First-principles data

1. NH2/NH-terminated a-Si3N4 (4.3 NH2 nm⁻², 4.3 NH nm⁻²), etch step (*N)2Si(OH)2 + H2O(g) + H2O(g) → (*N)Si(OH)3 + *NH + H2O(g) (H2O breaking the Si-N back bond, with a second H2O as the proton's relay; once the site has reacted with 1 H2O), at the Si that starts bonded to O at 1.65, O at 1.66, N at 1.74 and N at 1.74 Å, whose 1.74 Å bond breaks, 1.16 nm² cell: RPBE//r2SCAN+rVV10 (remark: not checked against measurements; one patch of a glass that a learned potential made; one site of one small amorphous model; the surface is metastable, as it has a lower form) co-adsorption energy of the two reactant molecules (negative if bound) -0.33 eV, reaction energy E_rxn (separated reactants to separated products, best of the sites sampled) -1.17 eV